Simulation summary

RuGe2 in Cmce, -1% biaxial strain in the (001) plane
functional: PET-MAD-S 1.6 (machine-learned potential)
strain energy: 1.623 meV/atom
average in-plane stress (σxx + σyy)/2 (tensile > 0): -1.629 GPa

Zn7S4Se3 in R3m
functional: GGA-PBEsol
effective mass of electrons: 0.14 m_e

TiSi₃C₄ in P3m1
functional: GFN1-xTB (tight binding)
effective mass of electrons: 1.78 m_e

NiCo₂RuSi₈ in R3m, -2% biaxial strain in the (10-10) plane
functional: LAK
DOS within ~0.4 eV of EF: 0.300 states/eV per atom